monoclinic Nb5Se2S2 (001) (space group C2/m, no. 12), sites: 1
functional: RPA, on RPBE's structures
ΔE_N* (RPA): 0.65 eV